Calculated properties

At the r2SCAN on HSE06 geometries level, C substituting for O next to N substituting for O in ordered Hf0.5Zr0.5O2 [Pc] (polar orthorhombic phase, Hf and Zr in alternate (001) planes, charge 0, spin 1/2, on the O site with 2 Hf and 2 Zr at a mean 2.19 Å and the O site with 2 Hf and 2 Zr at a mean 2.19 Å, about C1 symmetry, nucleus: O with 2 Zr at 2.03 to 2.18 Å and 1 Hf at 2.10 Å, 2.73 Å from the atom with the most spin) shows a quadrupole coupling eQVzz/h of ¹⁷O of 1.36 MHz and a net spin on the atom (in its Voronoi cell) of 0.030 electrons.

At the DD-PBE0 on HSE06 geometries level, Mg substituting for Al next to Zn substituting for Al in sapphire (Al2O3) (charge 0, spin 1, about C1 symmetry, nucleus: O with 3 Al at 1.86 to 1.95 Å and 1 Zn at 2.07 Å, 2.55 Å from the atom with the most spin) (remark: the sign means little, as η is near 1) shows a quadrupole coupling eQVzz/h of ¹⁷O of -2.52 MHz.

According to r2SCAN on HSE06 geometries, C substituting for O next to Mg substituting for Hf in o-HfO2 [Pca21] (charge +1, spin 1/2, on the O site with 3 Hf at a mean 2.10 Å, about C1 symmetry, nucleus: O with 1 Mg at 2.03 Å and 3 Hf at 2.14 to 2.22 Å, 3.21 Å from the atom with the most spin) (remark: the electron may be partly the host's own) has a quadrupole coupling eQVzz/h of ¹⁷O of 1.48 MHz and a net spin on the atom (in its Voronoi cell) of 0.019 electrons.

At the PBEsol on HSE06 geometries level, C on O's site next to Y on Zr's site in monoclinic ZrO2 [P21/c] (charge 0, spin 1/2, on the O site with 3 Zr at a mean 2.09 Å, about C1 symmetry, nucleus: O with 3 Zr at 2.04 to 2.15 Å, 2.74 Å from the atom with the most spin) (remark: the sign means little, as η is near 1) shows a quadrupole coupling eQVzz/h of ¹⁷O of 0.33 MHz.